Calculated properties

Q: What does G0W0@r2SCAN give for HfAg3 [P4/nmm, #129]?
A: The τ_e at 2 eV (G₀W₀) is 8.3 fs, the single-shot GW inelastic MFP of excited electrons at 2 eV is 4.9 nm, the single-shot GW inelastic MFP of excited electrons at 5 eV is 0.9 nm, the inelastic lifetime τ of 2 eV holes in the G0W0 approximation is 5.2 fs and the inelastic mean free path (IMFP) of 2 eV holes from G₀W₀ is 3.0 nm.

Task: estimate the G0W0@r2SCAN result for MgIrSb [F-43m, #216].
Answer: τ_e at 2 eV (G₀W₀) 4.9 fs, single-shot GW inelastic MFP of excited electrons at 2 eV 4.8 nm, single-shot GW inelastic MFP of excited electrons at 5 eV 1.6 nm, inelastic lifetime τ of 2 eV holes in the G0W0 approximation 4.5 fs and inelastic mean free path (IMFP) of 2 eV holes from G₀W₀ 1.0 nm

Task: estimate the G0W0@r2SCAN result for Sc2InN [P63/mmc].
Answer: τ_e at 2 eV (G₀W₀) 4.4 fs, single-shot GW inelastic MFP of excited electrons at 2 eV 1.7 nm, single-shot GW inelastic MFP of excited electrons at 5 eV 0.3 nm, inelastic lifetime τ of 2 eV holes in the G0W0 approximation 3.8 fs and inelastic mean free path (IMFP) of 2 eV holes from G₀W₀ 2.3 nm

Q: What does G0W0@r2SCAN give for ZrTa3C4 [I4/mmm, #139]?
A: The τ_e at 2 eV (G₀W₀) is 10.0 fs, the single-shot GW inelastic MFP of excited electrons at 2 eV is 7.2 nm, the single-shot GW inelastic MFP of excited electrons at 5 eV is 1.3 nm, the inelastic lifetime τ of 2 eV holes in the G0W0 approximation is 15.5 fs and the inelastic mean free path (IMFP) of 2 eV holes from G₀W₀ is 11.7 nm.

Task: estimate the G0W0@r2SCAN result for Ni6ZnSb [Fm-3m, #225].
Answer: τ_e at 2 eV (G₀W₀) 6.2 fs, single-shot GW inelastic MFP of excited electrons at 2 eV 5.0 nm, single-shot GW inelastic MFP of excited electrons at 5 eV 1.8 nm, inelastic lifetime τ of 2 eV holes in the G0W0 approximation 2.0 fs and inelastic mean free path (IMFP) of 2 eV holes from G₀W₀ 0.3 nm

Task: estimate the G0W0@r2SCAN result for Pt4Cu5Al [P-1].
Answer: τ_e at 2 eV (G₀W₀) 13.0 fs, single-shot GW inelastic MFP of excited electrons at 2 eV 11.4 nm, single-shot GW inelastic MFP of excited electrons at 5 eV 2.3 nm, inelastic lifetime τ of 2 eV holes in the G0W0 approximation 4.3 fs and inelastic mean free path (IMFP) of 2 eV holes from G₀W₀ 0.5 nm

Task: estimate the G0W0@r2SCAN result for Sr4MgIn3 [R-3m, #166].
Answer: τ_e at 2 eV (G₀W₀) 6.1 fs, single-shot GW inelastic MFP of excited electrons at 2 eV 2.3 nm, single-shot GW inelastic MFP of excited electrons at 5 eV 0.8 nm, inelastic lifetime τ of 2 eV holes in the G0W0 approximation 2.5 fs and inelastic mean free path (IMFP) of 2 eV holes from G₀W₀ 1.5 nm

Q: What does G0W0@r2SCAN give for TiWNi6 [P-6m2]?
A: The τ_e at 2 eV (G₀W₀) is 5.2 fs, the single-shot GW inelastic MFP of excited electrons at 2 eV is 1.2 nm, the single-shot GW inelastic MFP of excited electrons at 5 eV is 1.1 nm, the inelastic lifetime τ of 2 eV holes in the G0W0 approximation is 5.3 fs and the inelastic mean free path (IMFP) of 2 eV holes from G₀W₀ is 0.7 nm.